DFT results

- InRbH2 (Pnma): DFT (r2SCAN) volume 22.4 Å³ per atom
- YHBr (R-3m): r2SCAN+rVV10 calculated band gap 0.00 eV